Calculated properties

We ran r²SCAN on orthorhombic B$_{6}$C (Cmcm) and found that its shear modulus is 170 GPa and its Young's modulus is 406 GPa.
When stranskiite (CuZn$_{2}$(AsO$_{4}$)$_{2}$) is calculated with r2SCAN+U, the shear modulus is 39 GPa and the Young's modulus is 103 GPa.
When orthorhombic CaRhSn$_{2}$ (Cmcm) is calculated with r²SCAN, the shear modulus is 39 GPa and the Young's modulus is 99 GPa.
We ran r2SCAN+rVV10 on rhombohedral Cs$_{8}$AuTl$_{6}$In$_{5}$ (R$\bar{3}$c) and found that its shear modulus is 6 GPa and its Young's modulus is 14 GPa.
We ran r2SCAN+rVV10 on cubic La$_{3}$Ag$_{3}$Bi$_{4}$ (I$\bar{4}$3d) and found that its shear modulus is 36 GPa and its Young's modulus is 91 GPa.
We ran r²SCAN on hexagonal La$_{6}$YCd (P$\bar{6}$2c) and found that its shear modulus is 13 GPa and its Young's modulus is 34 GPa.
When tetragonal In$_{2}$BiSe (I4$_{1}$/amd) is calculated with r2SCAN+rVV10, the shear modulus is 26 GPa and the Young's modulus is 67 GPa.
When orthorhombic silicon monotelluride (SiTe) (Cmc2$_{1}$) is calculated with r2SCAN+D4, the shear modulus is 17 GPa and the Young's modulus is 43 GPa.
When orthorhombic W$_{3}$MoAl$_{4}$B$_{4}$ (Pmm2) is calculated with r²SCAN, the shear modulus is 159 GPa and the Young's modulus is 390 GPa.
When layered LiTiO$_{2}$ is calculated with r²SCAN, the shear modulus is 80 GPa and the Young's modulus is 200 GPa.
When ZnAlNOF6 (Pnma) is calculated with r²SCAN, the shear modulus is 28 GPa and the Young's modulus is 62 GPa.
We ran r²SCAN on LuCuAsO (P4/nmm) and found that its shear modulus is 35 GPa and its Young's modulus is 92 GPa.
When hexagonal Hf$_{3}$Ti (P$\bar{6}$m2) is calculated with r²SCAN, the shear modulus is 58 GPa and the Young's modulus is 149 GPa.
We ran r²SCAN on triclinic AgHgZnInSeS$_{3}$ (P1) and found that its shear modulus is 19 GPa and its Young's modulus is 51 GPa.
When rhombohedral MgWMo$_{2}$N$_{6}$ (R3m) is calculated with r²SCAN, the shear modulus is 217 GPa and the Young's modulus is 527 GPa.
We ran r2SCAN+U on Sm7ScMo6O30 (R-3) and found that its shear modulus is 64 GPa and its Young's modulus is 166 GPa.